Calculated properties

When In₅Sb₄Bi (112̄0) (R3m, #160) (4.6 Å thick) is calculated with SevenNet-l3i5 (machine-learned potential), the γ_surf is 0.25 J m⁻².
We ran SevenNet-0 (machine-learned potential) on TiAg (100) (P4/nmm, #129) (7.1 Å thick) and found that its γ_surf is 1.43 J m⁻².
We ran CHGNet 0.3.0 (machine-learned potential) on Al₅P₂As₃ (112̄0) (R3m, #160) (4.0 Å thick) and found that its γ_surf is 0.49 J m⁻².
When B11 TiCu (101) (8.3 Å thick) is calculated with DFT-r2SCAN, the γ_surf is 2.41 J m⁻².